Simulation summary

crystal & space group & functional & remark & result \\
\hline
TaGeSi & #65 & MS0 & - & enthalpy of formation -0.20 eV/atom \\
AuAgI$_{2}$ & #12 & DFT-r2SCAN & doubtful & average electron effective mass 0.51 m0 \\